Simulation summary

PBEsol on r²SCAN+rVV10 geometries gives a self-supporting (101)-cut sheet of tetragonal anatase (I41/amd) TiO₂ made up of 6 layers of cations (2×1 cell, bare, doped with 1 Ba for Ti and 1 O vacancy per 39 Å² cell, dopants in the outermost cation layer) (remark: the same calculation in r2SCAN+rVV10 missed its lab check) an energy change on moving Ba out of the middle of the film, negative if favorable of -1.361 eV per Ba.
r²SCAN+rVV10 gives a substrate-free ZrO₂ film 6 cation layers thick, cut parallel to the (001) plane of the monoclinic P21/c crystal (2×1 cell, bare, doped with 1 Ba for Zr and 1 O vacancy per 54 Å² cell, dopants in the outermost cation layer) (remark: this method missed its lab check; the doped film is only metastable with the dopants in the middle) an energy change on moving Ba out of the middle of the film, negative if favorable of -2.906 eV per Ba.